First-principles data

With LDA, we obtain for TiCuInAl in P4mm (remark: doubtful: it includes the strain energy of another functional's geometry) a formation energy from the elements of -0.20 eV/atom.
With GGA-PBEsol, we obtain for Nb4ZrN5 in Immm a formation energy from the elements of -1.37 eV/atom.
Calculations on SnTi2Sr3O9 in P4/mmm with AM05 (remark: doubtful: it includes the strain energy of another functional's geometry) yield a formation energy from the elements of -3.00 eV/atom.
Calculations on titanium monoselenide (TiSe) in Pm-3m with GGA-PBEsol yield a formation energy from the elements of -0.96 eV/atom. When TiSe (phase not stated) is measured, the formation enthalpy is -222 kJ/mol (298.15 K, provisional value, uncertainty 42 kJ/mol, phase homogeneity range uncertain, calorimetry).